According to r²SCAN, the Si surface vacancy on FeB-structured HfSi(110) with mixed Hf–Si termination (ideal bulk termination) (remark: this method missed its lab check on pure metals' adatoms; a lower path may exist; uses lower magnetic states in which it wasn't relaxed; another, rearranged cut of this plane is lower; this ideal face wouldn't be stable in equilibrium) has a migration energy barrier in the [001] direction of 2.56 eV, a diffusion activation energy parallel to [001], including the defect formation energy, for the stoichiometric crystal at 300 °C of 4.80 eV, a migration barrier perpendicular to [001] of 2.71 eV and an activation energy for diffusion perpendicular to [001] (formation + migration), stoichiometric crystal at 300 °C of 4.95 eV.

At the PBEsol level, diffusion of the Si self-interstitial along the coincidence interface of Si-terminated CoSi2(111) with Ta-terminated WC-type TaN(0001) (7:12 lattice match, 10.9° rotation, strains of -2.2% and -2.2% in TaN) (remark: the same calculation in r2SCAN missed its lab check; an idealized interface; may depend on the cell's width) shows an energy barrier to migration along [-101] of 1.73 eV and an energy barrier to migration along [1-21] of 1.73 eV.